Calculated properties

Ni2NbAl in Fm-3m | TASK (remark: not checked against measurements; the lattice has imaginary phonons at 295 K in one or more functionals) | AFS (sum of spin-up and spin-down) 24.3 Å⁻² | average Fermi velocity 4.07 ×10⁵ m/s | electronic density of states at the Fermi energy, N(EF) 0.510 states/(eV atom)
Be₂Ta₃ in P4/mbm, no. 127 | PBEsol (remark: not checked against measurements) | AFS (sum of spin-up and spin-down) 32.9 Å⁻² | average Fermi velocity 4.02 ×10⁵ m/s | electronic density of states at the Fermi energy, N(EF) 0.773 states/(eV atom)